Simulation summary

| Compound | Case | Method | Remark | log10 of the Eyring rate constant per bond (s⁻¹) at 80 °C and 1 M etchant |
|---|---|---|---|---|
| the aqueous oxidation of the Si-Si bond of Si(OSiH3)2(SiH3)-SiH3 (a cluster model of silicon under its native oxide) by peracetic acid | 3 further explicit waters, etchant at 1 mol/L, multistep oxidation | ωB97M-V/C-PCM//B3LYP-D4 | this method missed its lab check; the change with temperature is unreliable | -3.6 |
| Si–O bond cleavage in Si(OH)3-OSi(OH)3 (a cluster model of SiO2) by HF2⁻ in aqueous solution | associative pathway, 6 additional explicit waters, etchant concentration 1 mol/L | PBE0-D3(BJ)/SMD//B3LYP-D4 | this method missed its lab check; the change with temperature is unreliable | 4.9 |
| Ga–P bond cleavage in Ga(OH)2(H2O)-PH2 (a cluster model of GaP) by OH⁻ in aqueous solution | 2 more waters included explicitly, 1 mol dm⁻³ etchant, proceeds by hydrolysis | LC-ωPBE-D3(BJ)/SMD//B3LYP-D4 | this method missed its lab check; the change with temperature is unreliable; the metal has fewer neighbors than in many solids, so may react far more easily than its film; the metal may hold too few waters; ωB97M-V's barriers on metals are below measured ones | -1.9 |
| Si-N bond breaking by F⁻ (aqueous, SiO_xN_y cluster model Si(OSiH3)2(NH2)-NHSiH3) | associative pathway, 3 additional explicit waters, etchant concentration 1 mol/L | r2SCAN-D4/SMD//B3LYP-D4 | this method missed its lab check; the change with temperature is unreliable; ωB97M-V's Si-N barriers are far below those from measured etch rates | 0.1 |